Computed values

Task: estimate the r2SCAN meta-GGA result for K4 Se1 Te1 (space group P4/mmm).
Answer: mixing enthalpy with respect to Fm-3m K2Te and Fm-3m K2Se 8.542 meV per atom